| crystal | symmetry | system | functional | total magnetic moment per atom [μB per atom] |
|---|---|---|---|---|
| vanadium chromium sulfide VCrS4 | P-6m2 | fixed MoCrS4 cell | r²SCAN+rVV10 | 0.50 |